How well do first-principles methods describe Ta3Rh (Pm-3n)?

Band gap. Calculations give 0.00 eV with WC, 0.00 eV with LAK, 0.00 eV with MS2, 0.00 eV with r²SCAN-L, 0.00 eV with HISS+SOC, 0.00 eV with r²SCAN+SOC, 0.00 eV with optB88-vdW, 0.00 eV with MS-B86bl, 0.00 eV with DFT-r2SCAN, 0.00 eV with DFT-HSE06, 0.00 eV with DFT-PBEsol, 0.00 eV with DFT (LDA), 0.00 eV with OFR2 and 0.00 eV with rev-vdW-DF2. Experiment gives 0 eV (A15, a metal, no gap).